MgCN₂ in R-3m, cadmium-on-magnesium substitution (Cd_Mg), on 1 of 8 sublattice sites | HSE06 (remark: doubtful: it includes the strain energy of another functional's geometry) | substitution energy: 3.08 eV
Ta3V2C5 in C2/m, B substituting for C (next to 3 Ta and 3 V), 1 in 15 | HSE06 | density of states within about 0.4 eV of the Fermi level: 0.240 states/eV per atom
NbCo4Ni in F-43m, neutral Ni-on-Co antisite, 24-atom cell | PBEsol+DMFT | largest lasting moment of a d shell in the paramagnet: 0.528 μB | largest instantaneous moment of a d shell: 1.757 μB
MgCd₆ZnSe₈ in I-4m2, arsenic-on-selenium substitution (As_Se) (next to 3 Cd and 1 Mg), on 1 of 16 sublattice sites | mBEEF | calculated gap between filled and empty levels: 0.000 eV
YScAsTe in R3m, (11-20) surface, 10.0 Å thin film | HSE06 | density of states within about 0.2 eV of the Fermi level: 0.188 states/eV per atom
HfO2 in P42/nmc, (101) surface, 14.6 Å film | HSE06 | surface energy: 1.21 J/m2
NaBH4 in P42/nmc | sX-LDA | calculated band gap: 6.97 eV
CuZn₃Ga in Cmcm | PBEsol | density of states within about 0.2 eV of the Fermi level: 0.197 states/eV per atom | shear modulus (Hill average): 45.89 GPa | Young's modulus (Hill average): 118.8 GPa | Poisson's ratio (Hill average): 0.295 | longitudinal speed of sound in a polycrystal: 4.505 km/s | transverse speed of sound in a polycrystal: 2.431 km/s
LaCuZnGa₂ in I-4m2 | r2SCAN | density of states within about 0.2 eV of the Fermi level: 0.378 states/eV per atom
BaMgF₄ in Cmc2₁, chlorine-on-fluorine substitution (Cl_F) (site 3 of 4), 12.5% Cl doping | HSE06 | lattice constant a: 4.018 Å | lattice constant b: 14.80 Å | lattice constant c: 6.799 Å | mean distance from the doped site to its nearest neighbour: 2.460 Å | change in volume per atom: 14.02 %
InGaSSe₂ in R3m, 2D sheet, thickness of 3 layers | r²SCAN+rVV10 | calculated band gap: 0.00 eV
MnAl in P4/mmm, (101) surface, 6.4 Å thin film | PET-OMat-S (machine-learned potential) | surface energy: 1.67 J/m2
W₄STe₇ in Pm, neutral interstitial tungsten (Wᵢ), 24-atom supercell, elemental reference states | HSE06 (remark: doubtful: it includes the strain energy of another functional's geometry) | formation energy: 3.88 eV
AuCu4Sn in F-43m, In substituting for Sn, 1 in 4 | r²SCAN+SOC | density of states within about 0.4 eV of the Fermi level: 0.355 states/eV per atom
Ba₆ZrS₈ in Fm-3m, neutral sulfur monovacancy (V_S) (6-fold site), 30-atom supercell, elemental reference states | r²SCAN+D3(BJ)-ATM | formation energy: 5.47 eV
Cd2HgZn5S8 in Cm | r2SCAN | formation energy: -0.83 eV/atom